Calculated properties

alpha-Si3N4 [P31c], K on Si's site, on the 6c site with 4 N neighbours at a mean 1.74 Å by r2SCAN (remark: this charge state isn't settled) -> r_min(K–N), charge state q = +1 2.52 Å, K off-site displacement, q = +1 2.92 Å
GaN (gallium nitride), K_{i} by DD-RSH-CAM -> r_min(K–N), charge state q = +1 2.23 Å